Simulation summary

Calculations on tetragonal HfZnAl<sub>2</sub> (space group I4/mmm) with SevenNet-l3i5 (machine-learned potential) yield a formation energy of -0.3 eV per atom.